BaSrBeAs2 [Cmc21] by PBEsol → ΔE_f -0.88 eV/atom